Simulation summary

[r2SCAN, fitted with further neighbours] lanthanum nickel manganite (La2NiMnO6) (#225): coupling between nearest neighbours by a fit to many orders (positive if antiferromagnetic) = -20.1 meV